Computed values

Calculations on Li2GaMnSe4 (space group P2/m) (spins alternating (100) planes) with PBEsol yield a density of states N(E) averaged over approximately E<sub>F</sub> ± 0.4 eV of 0.367 states/eV per atom, a maximum spin magnetic moment on a single atom of 3.414 μB and a total energy relative to the ferromagnetically initialized calculation of 98.08 meV per Mn atom.
With r2SCAN, we obtain for HfLi<sub>2</sub>F<sub>6</sub> (space group P-31m) (at 9 GPa) (remark: without LO-TO splitting) a highest optical phonon frequency at Γ of 635 cm^-1.
Calculations on Cd2Hg2SeTe3 (space group P3m1) with Stillinger-Weber (force field) yield an arithmetic mean of the Voigt and Reuss shear moduli of 18.23 GPa, a polycrystalline Young's modulus (Hill) of 48.11 GPa, a c<sub>11</sub> of 70.55 GPa, a c<sub>12</sub> of 33.73 GPa, a c<sub>13</sub> of 29.76 GPa and a c<sub>33</sub> of 73.20 GPa.
With r2SCAN, we obtain for Ga<sub>2</sub>PtLa (space group Cmmm) ((010) in-plane biaxial strain of -1.5%) a cell parameter a of 4.235 Å, a lattice parameter b of 18.51 Å, a c-axis length of 4.253 Å, a volumetric mass density of 9.432 g cm⁻³, an average distance from each atom to its closest neighbor of 2.700 Å and a d<sub>min</sub>(Pt–first shell) of 2.499 Å.